DFT results

formula  symmetry  functional  remark  result
Rb2MgPu2Se6  C2/m  r2SCAN+rVV10  -  calculated lowest direct bandgap 0.49 eV; calculated SOC-corrected band gap 0.35 eV
C13H13N5O  P-1  DFT-HSE06  -  calculated lowest direct bandgap 4.30 eV; calculated SOC-corrected band gap 4.25 eV
rhombohedral CsHgGa2Br8  R-3  DFT-HSE06  -  calculated lowest direct bandgap 1.05 eV; calculated SOC-corrected band gap 0.93 eV
monoclinic Na2TcCl2F4  C2/m  DFT-HSE06  -  calculated lowest direct bandgap 3.82 eV
Sr3LuCrO6  R-3c  DFT-HSE06  -  calculated lowest direct bandgap 4.82 eV
Rb2PoCl6  Fm-3m  DFT-HSE06  -  calculated lowest direct bandgap 4.21 eV; calculated SOC-corrected band gap 2.88 eV; calculated smallest same-k valence-to-conduction gap with SOC 3.29 eV
orthorhombic C4H9NO3  P212121  DFT-HSE06  -  calculated lowest direct bandgap 7.01 eV; calculated SOC-corrected band gap 7.00 eV
orthorhombic InAlS3  Cmc21  DFT-HSE06  -  calculated lowest direct bandgap 3.10 eV; calculated SOC-corrected band gap 3.01 eV
Rb3TeO3F3  R3  DFT-HSE06  -  calculated lowest direct bandgap 4.67 eV; calculated SOC-corrected band gap 4.67 eV; calculated smallest same-k valence-to-conduction gap with SOC 4.67 eV
trigonal Cs3AgCd2F9  P-3m1  DFT-HSE06  -  calculated lowest direct bandgap 1.39 eV
orthorhombic K2VCl6  Immm  DFT-HSE06  -  calculated lowest direct bandgap 2.24 eV
monoclinic Ba2PmMoO6  C2/m  r2SCAN+U  4f levels left out  calculated lowest direct bandgap 1.01 eV